Simulation summary

FeNiB₂ (No. 26), (001) plane strained biaxially by +2.25% by DFT-LDA (remark: doubtful) -> density of states N(E) averaged over approximately E_F ± 0.2 eV 0.168 states/eV per atom